Computed values

formula, symmetry, system, method, remark, result
TiHf₂N₂O₃, Amm2, "neutral Hf vacancy (VHf) (site 2 of 3), 48 atoms per supercell", r2SCAN meta-GGA, "doubtful: the moment doesn't fit the electron count, so bands are partly filled on this k-mesh", M_tot per cell 2.354 Bohr magnetons; maximum atom-resolved spin moment 0.390 Bohr magnetons
ilmenite-type SnZnO₃, R3̄, "Sn-site Cd (CdSn), on 1 of 8 sublattice sites", SOGGA11, -, M_tot per cell 2 Bohr magnetons; maximum atom-resolved spin moment 0.202 Bohr magnetons
Al2MnWO8, Cmmm, "Mg substituting for Al, 1 in 4", r²SCAN+rVV10, -, M_tot per cell 5.003 Bohr magnetons; maximum atom-resolved spin moment 2.565 Bohr magnetons
AlCoFe, P3m1, "neutral Fe vacancy (VFe) (8-fold site), 36 atoms per supercell", r²SCAN+rVV10, doubtful, M_tot per cell 40.1 Bohr magnetons
In2Al5As6Sb, R3m, "Si substituting for As (site 3 of 6), 16.7% Si", r²SCAN+D3(BJ), doubtful, M_tot per cell 0.102 Bohr magnetons; maximum atom-resolved spin moment 0.059 Bohr magnetons
Li₂CsH₆N₃, Cmcm, "N-site Ge (GeN) (5-fold site), on 1 of 12 sublattice sites", GGA-PBEsol, -, M_tot per cell 1 Bohr magnetons
Al₂GeS, I4̄2d, "Ge-site As (AsGe), on 1 of 8 sublattice sites", LAK, doubtful, M_tot per cell 0.338 Bohr magnetons; maximum atom-resolved spin moment 0.004 Bohr magnetons
Al₂GaP₃, P6₃mc, "neutral Ga vacancy (VGa), 36 atoms per supercell", GGA-PBEsol, doubtful, M_tot per cell 0.374 Bohr magnetons; maximum atom-resolved spin moment 0.089 Bohr magnetons
MnTl₂GeCl₆, R3̄, "neutral native Cl interstitial (Clᵢ), 30 atoms per supercell", vdW-DF2, not the ground state, M_tot per cell 13.97 Bohr magnetons; maximum atom-resolved spin moment 4.313 Bohr magnetons
AuCsI₄O₁₂, C2, "O-site N (NO) (site 3 of 6), dopant: N, 2.78%", r²SCAN+D3(BJ), -, M_tot per cell 1 Bohr magnetons; maximum atom-resolved spin moment 0.714 Bohr magnetons
Co₁₄FeGe, P4/mmm, "neutral O at an interstitial site (Oᵢ), 32 atoms per supercell", HSE06 hybrid DFT, -, M_tot per cell 56.45 Bohr magnetons; maximum atom-resolved spin moment 3.298 Bohr magnetons
Cd₃S₂Se, Fdd2, "Se-site Sb (SbSe), on 1 of 4 sublattice sites", HSE06 hybrid DFT, doubtful, M_tot per cell 0.500 Bohr magnetons; maximum atom-resolved spin moment 0.156 Bohr magnetons
VInO₄-V, -, "In-site Zr (Zr_In), on 1 of 4 sublattice sites", GGA-PBEsol, -, M_tot per cell 1 Bohr magnetons; maximum atom-resolved spin moment 0.248 Bohr magnetons
clinoenstatite-type MgGeO₃, -, "Mg-site Mo (MoMg) (site 2 of 2), dopant: Mo, 12.5%", MS-PBEl, "doubtful: the moment doesn't fit the electron count, so bands are partly filled on this k-mesh", M_tot per cell 2.963 Bohr magnetons; maximum atom-resolved spin moment 2.503 Bohr magnetons
RuY₃I₃, P2₁/m, "Y-site Ta (TaY) (12-fold site), on 1 of 12 sublattice sites", r2SCAN meta-GGA, "doubtful: the moment doesn't fit the electron count, so bands are partly filled on this k-mesh", M_tot per cell 1.112 Bohr magnetons; maximum atom-resolved spin moment 0.773 Bohr magnetons
RhKRb₂Cl₆, P3̄m1, "Cl-site Te (TeCl), on 1 of 18 sublattice sites", r²SCAN+rVV10, -, M_tot per cell 1 Bohr magnetons; maximum atom-resolved spin moment 0.422 Bohr magnetons
beta-TaLi₃O₄, C2/c, "Ta-site Sn (SnTa), on 1 of 4 sublattice sites", EV93, -, M_tot per cell 0.998 Bohr magnetons; maximum atom-resolved spin moment 0.280 Bohr magnetons
InZnMoF₆, P312, "neutral H at an interstitial site (Hᵢ), 27 atoms per supercell", TASK, -, M_tot per cell 8 Bohr magnetons; maximum atom-resolved spin moment 2.708 Bohr magnetons
Sr3Al2P4, C2/c, "Ge substituting for P (site 1 of 2), 1 in 16", GGA-PBEsol, -, M_tot per cell 0.926 Bohr magnetons; maximum atom-resolved spin moment 0.201 Bohr magnetons
AlBN₂, P4̄m2, "neutral N vacancy (VN) (next to 4 B), 32 atoms per supercell", MS1, "doubtful: the moment doesn't fit the electron count, so bands are partly filled on this k-mesh", M_tot per cell 0.593 Bohr magnetons; maximum atom-resolved spin moment 0.059 Bohr magnetons
YScO2, R-3m, "neutral O interstitial, 28-atom cell", r2SCAN meta-GGA, -, M_tot per cell 0.074 Bohr magnetons; maximum atom-resolved spin moment 0.021 Bohr magnetons
Ga₂Ca₂O₅, Ima2, "Ga-site Co (CoGa) (4-fold site), dopant: Co, 25%", TASK, -, M_tot per cell 3.998 Bohr magnetons; maximum atom-resolved spin moment 2.993 Bohr magnetons
2H-NiBaO₃, -, "Ni-site As (AsNi), on 1 of 6 sublattice sites", DD-r²SCANH, -, M_tot per cell 1 Bohr magnetons; maximum atom-resolved spin moment 0.759 Bohr magnetons
AlInPSb, P1, "neutral In vacancy (VIn) (site 2 of 4), 32 atoms per supercell", PBEsol+SOC, "doubtful: the moment doesn't fit the electron count, so bands are partly filled on this k-mesh", M_tot per cell 1.78 Bohr magnetons; maximum atom-resolved spin moment 0.197 Bohr magnetons; largest orbital moment magnitude on any atom 0.008 Bohr magnetons
Hf4S3Se4Te, Pm, "neutral S vacancy (site 2 of 3), 24-atom cell", r²SCAN+D3(BJ), "doubtful: the moment doesn't fit the electron count, so bands are partly filled on this k-mesh", M_tot per cell 1.58 Bohr magnetons; maximum atom-resolved spin moment 0.194 Bohr magnetons
Hf3ZrS2Se6, P3m1, "Br substituting for S (site 1 of 2), 1 in 8", r²SCAN+rVV10, "doubtful: the moment doesn't fit the electron count, so bands are partly filled on this k-mesh", M_tot per cell 0.523 Bohr magnetons; maximum atom-resolved spin moment 0.087 Bohr magnetons
MnBa₂O₃, C2/c, "O-site F (FO) (site 2 of 4), on 1 of 12 sublattice sites", r2SCAN meta-GGA, not the ground state, M_tot per cell 19 Bohr magnetons; maximum atom-resolved spin moment 3.996 Bohr magnetons
Ga3Al4BN8, Cm, "neutral Al vacancy (site 3 of 3), 32-atom cell", DFT-LDA, "doubtful: the cell, or its vacuum, may be too small for this result", M_tot per cell 0.998 Bohr magnetons; maximum atom-resolved spin moment 0.309 Bohr magnetons
InGeI₃, Cmcm, "In-site Mn (MnIn), on 1 of 6 sublattice sites", vdW-DF2, "doubtful: the moment doesn't fit the electron count, so bands are partly filled on this k-mesh", M_tot per cell 4.919 Bohr magnetons; maximum atom-resolved spin moment 4.108 Bohr magnetons
Al₄In₂P₅Sb, P3m1, "neutral native In interstitial (Inᵢ), 36 atoms per supercell", r2SCAN meta-GGA, doubtful, M_tot per cell 0.321 Bohr magnetons; maximum atom-resolved spin moment 0.007 Bohr magnetons
scheelite-type MoCaO₄, I4₁/a, "Ca-site Zr (ZrCa), on 1 of 4 sublattice sites", DFT-LDA, "doubtful: the moment doesn't fit the electron count, so bands are partly filled on this k-mesh", M_tot per cell 1.628 Bohr magnetons; maximum atom-resolved spin moment 0.476 Bohr magnetons
HgC₄N₂H₄Br₂, C2/m, "neutral C vacancy (VC), 26 atoms per supercell", r²SCAN+D3(BJ), doubtful: the cell's symmetry or starting geometry may have kept it from a lower structure, M_tot per cell 2 Bohr magnetons